DFT results

formula; symmetry; theory; remark; result
EuYAl₄; F4̄3m, #216; r2SCAN; -; "maximum local moment m_max 6.89 Bohr magnetons; saturation magnetic polarisation J_s 0.00 T; Fermi-level spin polarization magnitude 0.0 %; FM stabilisation energy against the most favourable competing order -19 meV per magnetic atom"
La2GdAcO6; P21; r2SCAN; the magnetic order is undecided; "maximum local moment m_max 6.84 Bohr magnetons; saturation magnetic polarisation J_s 0.48 T; FM stabilisation energy against the most favourable competing order 0.0 meV per magnetic atom"